{"compound": "RuCa2LiO6", "space_group": "P2_1/c, No. 14", "system": "Mössbauer hyperfine parameters of 99Ru", "method": "r2SCAN", "Ru isomer shift relative to Ru metal [mm/s]": 0.57, "Ru Mössbauer quadrupole coupling constant e²qQ [mm/s]": 0.27, "principal EFG component Vzz at the Ru site [×10²¹ V/m²]": 3.55, "Ru-site field-gradient asymmetry parameter": 0.41}
{"compound": "Ga3CuY2", "space_group": "Fmmm, No. 69", "method": "r2SCAN", "spectral width of the hyperbolic regime [eV]": 0.00, "average interband ε₂ between 800 and 2500 nm": 23}